DFT results

Calculations on the band of the Si-O stretch of OH bonded to Si (mixed with the bend of OH bonded to Si; motion of the slab's own bonds; 9 modes per cell) at the reacting site before the step O-SiMe3* + AlCl3 → O-AlCl2* + SiMe3Cl (earlier: SiMe3(NMe2) binds at O-H and loses NMe2 as HNMe2) on SiO2(101) (α-cristobalite, 4.9 single silanols/nm²) (A_cell = 1.6 nm²) with PBEsol (remark: not checked against measurements; rough, from few k-points) yield a per-cell infrared absorption intensity summed over x and y in the surface plane of 840 km/mol.